First-principles data

| Crystal | Symmetry | Case | Theory | Remark | Result |
|---|---|---|---|---|---|
| ordered PbS0.4Se0.6 | Immm | neutral point defect V_Se (site 1 of 2), supercell size: 30 atoms, reference: pure elements | r²SCAN+rVV10 | - | defect formation energy 2.56 eV |
| InAgLaMg | F-43m | (110)-oriented surface, 7.7 Å thick film | HSE03+SOC | doubtful: it includes the strain energy of another functional's geometry | surface energy 0.81 J/m² |
| NiRu4Hf5 | P4/mmm | - | HISS | - | density of states within about 0.2 eV of the Fermi level 0.306 states/eV per atom |
| Ta3CSe3 | - | neutral Ta vacancy in a sheet, 28-atom cell, from the pure elements | HSE06 | doubtful: it includes the strain energy of another functional's geometry | defect formation energy 4.09 eV |
| MgIr8 | - | (110) film, about 12 Å thick ({100} on the underlying cubic axes), with Pt for the outermost Ir | SG4 | - | calculated band gap 0.00 eV |
| MoTaHf2Si2 | Pmc21 | - | PBEsol | - | volume 16.7 Å³ per atom |
| AlGa3In2As6 | P-4m2 | point defect Hg_Ga (site 2 of 2), 1 in every 6 substituted | HSE06 | doubtful: it includes the strain energy of another functional's geometry | substitution energy 1.75 eV |
| Ir3Zr5 | P63/mcm | point defect Rh_Ir, 1 in every 12 substituted | PET-OMat-S (machine-learned potential) | - | substitution energy 0.36 eV |